DFT results

triclinic KSrCeBiO6 (P-1)
functional: r2SCAN
density: 6.17 g/cc
formation energy ΔEcp relative to the most competing phases: -7 meV/atom
E_coh: 4.99 eV per atom

BaSrO2 (P4/mmm)
functional: HSE06
computed minimum direct band gap: 3.61 eV

orthorhombic Nd3IO7 (C222_1)
functional: r2SCAN
mean atomic volume: 15.5 Å³/atom

Ga2MoO6 (P42/mnm), (110) surface
functional: r²SCAN+rVV10
E_surf: 0.81 J m⁻²

Rh2UO6 (P42/mnm)
functional: an optimally tuned hybrid (PBE-based)
tuned amount of Fock exchange in the short range: 12.5 %
Wannier spread Ω of the orbital used for tuning: 1.04 Å²

orthorhombic Pd2S3 (Pmmn)
functional: HSE06
computed band gap Eg: 1.04 eV

tetragonal BiPuO4 (I4_1/amd)
functional: r2SCAN
magnetization M: 0.50 Bohr magnetons per atom

monoclinic YHf4N (C2/c)
functional: r2SCAN
density: 11.09 g/cc
formation energy ΔEcp relative to the most competing phases: 107 meV/atom
E_coh: 6.38 eV per atom
electronic density of states at the Fermi level N(EF): 0.83 per eV per atom